We ran r2SCAN on As on Ir's site at the intrinsic stacking fault on (111) in Ir (space group Fm-3m) (remark: this method missed its lab check) and found that its Δγ per 1% of sites (dilute random solution estimate) is -19.6 mJ/m².
We ran r²SCAN (VASP) on Ag-site S at the (111) ISF in metallic silver (Ag) (space group #225) (remark: this method missed its lab check) and found that its Δγ per 1% of sites (dilute random solution estimate) is -4.0 mJ/m².
When Pt replacing Ru at the coherent twin interface with (111) twin plane in elemental ruthenium (Ru) (space group #225) is calculated with r2SCAN (remark: this method missed its lab check; the reference site may not be converged), the Δγ per 1% of sites (dilute random solution estimate) is 12.8 mJ/m².
We ran r2SCAN on Cu-site Y at the (111) ESF in copper (Cu) (space group #225) (remark: this method missed its lab check) and found that its Δγ per 1% of sites (dilute random solution estimate) is -5.7 mJ/m².